First-principles data

1. In-Ga-Zn oxide (amorphous, 2:1:2 metal atomic ratio), O atom (bonded to 1 In, 1 Ga and 2 Zn; to 1 In and 2 Zn without the defect; 3.12 Å from the defect) at interstitial H (charge +1; as a hydroxyl; nearest metals Zn at 2.5 Å, Zn at 2.6 Å, In at 2.8 Å, In at 2.8 Å and In at 3.2 Å): LAK on r2SCAN geometries (remark: such values missed their lab check; a learned potential made the glass; includes a lasting rearrangement of the glass) quadrupole coupling C_Q of ¹⁷O -2.72 MHz
2. In-Ga-Zn oxide (amorphous, 1:3:6 metal atomic ratio), O atom (bonded to 3 Ga; 2.90 Å from the defect) at interstitial H (charge +1; as a hydroxyl; nearest metals Ga at 2.4 Å, Ga at 2.5 Å, Zn at 2.6 Å, Zn at 2.7 Å and Ga at 2.9 Å): LAK on r2SCAN geometries (remark: such values missed their lab check; a learned potential made the glass) quadrupole coupling C_Q of ¹⁷O 4.68 MHz
3. Ga-Zn-O in the amorphous phase (Ga:Zn at. ratio 1:2), O atom (bonded to 1 Ga and 2 Zn; to 1 Ga and 3 Zn without the defect; 2.11 Å from the defect) at an O vacancy (charge +2; the missing O was bonded to 1 Ga and 3 Zn; nearest metals Zn at 2.1 Å, Ga at 2.3 Å, Zn at 2.5 Å, Zn at 2.7 Å and Zn at 2.9 Å): r2SCAN (remark: such values missed their lab check; a learned potential made the glass; includes a lasting rearrangement of the glass; the sign means little, as η is near 1) quadrupole coupling C_Q of ¹⁷O -3.44 MHz, field-gradient asymmetry η 0.99
4. amorphous In-Ga oxide (In:Ga = 2:1), O atom (bonded to 4 In; to 3 In without the defect; 2.60 Å from the defect) at an O vacancy holding one H (charge -1; as H on metal; the missing O was bonded to 2 In and 1 Ga; nearest metals Ga at 1.6 Å, In at 1.9 Å, In at 2.4 Å, In at 3.1 Å and Ga at 3.1 Å): HSE06 on r2SCAN geometries (remark: such values missed their lab check; a learned potential made the glass; metals trap two of the electrons, and in HSE06 such forms are almost never as stable as charge +1) quadrupole coupling C_Q of ¹⁷O 5.56 MHz
5. In-Ga-Zn oxide (amorphous, 3:1:1 metal atomic ratio), O atom (bonded to 3 In at 2.09 to 2.17 Å), defect-free, quenched sample 6: r2SCAN (remark: such values missed their lab check; a learned potential made the glass) quadrupole coupling C_Q of ¹⁷O 5.35 MHz, field-gradient asymmetry η 0.48
6. In-Ga-Zn oxide (amorphous, 1:4:1 metal atomic ratio), O atom (bonded to 1 In, 1 Ga and 1 Zn; 3.39 Å from the defect) at interstitial H (charge -1; as a hydroxyl; nearest metals Ga at 2.4 Å, In at 2.4 Å, Ga at 2.5 Å, Zn at 2.6 Å and Ga at 2.7 Å): r2SCAN (remark: such values missed their lab check; a learned potential made the glass; metals trap two of the electrons, and in HSE06 such forms are almost never as stable as charge +1) quadrupole coupling C_Q of ¹⁷O 4.74 MHz, field-gradient asymmetry η 0.42
7. In-Ga-Zn oxide (amorphous, 3:2:1 metal atomic ratio), O atom (bonded to 3 In and 1 Zn; 3.88 Å from the defect) at an O vacancy holding one H (charge +1; as H on metal; the missing O was bonded to 2 In and 1 Ga; nearest metals Ga at 1.8 Å, In at 2.2 Å, In at 2.3 Å, In at 3.6 Å and Ga at 3.7 Å): HSE06 on r2SCAN geometries (remark: such values missed their lab check; a learned potential made the glass) quadrupole coupling C_Q of ¹⁷O 3.93 MHz
8. In-Ga-Zn oxide (amorphous, 4:1:1 metal atomic ratio), O atom (bonded to 2 In, 1 Ga and 1 Zn; 3.47 Å from the defect) at an O vacancy (charge 0; the missing O was bonded to 2 In, 1 Ga and 1 Zn; nearest metals Zn at 1.7 Å, Ga at 1.7 Å, In at 2.4 Å, In at 2.4 Å and Ga at 3.3 Å): r2SCAN (remark: such values missed their lab check; a learned potential made the glass) quadrupole coupling C_Q of ¹⁷O -2.70 MHz, field-gradient asymmetry η 0.55